Simulation summary

CsCl-type OsSi, H at an interstitial site (H_i) by r2SCAN meta-GGA => E_b of one added H atom -1.98 eV, volume change on inserting one H atom 4.3 Å^3, net cell magnetic moment change ΔM for one added H atom 0.00 μ_B